Within r2SCAN meta-GGA, PdRhSrGe2 (I-4m2) is found to have a plasma frequency of 4.42 eV, a rms Fermi velocity of 4.96 ×10⁵ m/s, a resistivity times mean free path of 13.4 ×10⁻¹⁶ Ω m², a lowest plasma frequency of 4.12 eV, a highest plasma frequency of 4.55 eV and a resistivity times mean free path along best axis of 11.5 ×10⁻¹⁶ Ω m².

Within r2SCAN meta-GGA, CoCa2B10 (Pbam) is found to have a plasma frequency of 0.70 eV, a rms Fermi velocity of 2.05 ×10⁵ m/s, a resistivity times mean free path of 289 ×10⁻¹⁶ Ω m², a lowest plasma frequency of 0.57 eV, a highest plasma frequency of 0.86 eV and a resistivity times mean free path along best axis of 202 ×10⁻¹⁶ Ω m².

ZnTiHf2N (P4/mmm) was studied in r2SCAN meta-GGA, where its plasma frequency equals 3.19 eV, its rms Fermi velocity equals 3.56 ×10⁵ m/s, its resistivity times mean free path equals 18.3 ×10⁻¹⁶ Ω m², its lowest plasma frequency equals 3.05 eV, its highest plasma frequency equals 3.27 eV and its resistivity times mean free path along best axis equals 17.6 ×10⁻¹⁶ Ω m².

Within r²SCAN+rVV10, PuCa4Se5 (I4/mmm) is found to have a plasma frequency of 0.94 eV, a rms Fermi velocity of 2.38 ×10⁵ m/s, a resistivity times mean free path of 140 ×10⁻¹⁶ Ω m², a lowest plasma frequency of 0.19 eV, a highest plasma frequency of 1.14 eV and a resistivity times mean free path along best axis of 94.5 ×10⁻¹⁶ Ω m².

Within r²SCAN+rVV10, rocksalt InTe is found to have a plasma frequency of 6.77 eV, a rms Fermi velocity of 11.1 ×10⁵ m/s and a resistivity times mean free path of 12.0 ×10⁻¹⁶ Ω m².

Within r2SCAN meta-GGA, CuNbGe (P4/nmm) is found to have a plasma frequency of 2.49 eV, a rms Fermi velocity of 4.45 ×10⁵ m/s, a resistivity times mean free path of 37.1 ×10⁻¹⁶ Ω m², a lowest plasma frequency of 2.43 eV, a highest plasma frequency of 2.61 eV and a resistivity times mean free path along best axis of 35.3 ×10⁻¹⁶ Ω m².

Ni4CaSi4 (I4/m) was studied in r2SCAN meta-GGA, where its plasma frequency equals 2.78 eV, its rms Fermi velocity equals 5.26 ×10⁵ m/s, its resistivity times mean free path equals 35.5 ×10⁻¹⁶ Ω m², its lowest plasma frequency equals 2.55 eV, its highest plasma frequency equals 3.19 eV and its resistivity times mean free path along best axis equals 28.3 ×10⁻¹⁶ Ω m².

NbHfB2 (Amm2) was studied in r2SCAN meta-GGA, where its plasma frequency equals 4.86 eV, its rms Fermi velocity equals 5.75 ×10⁵ m/s, its resistivity times mean free path equals 12.5 ×10⁻¹⁶ Ω m², its lowest plasma frequency equals 3.43 eV, its highest plasma frequency equals 6.73 eV and its resistivity times mean free path along best axis equals 6.71 ×10⁻¹⁶ Ω m².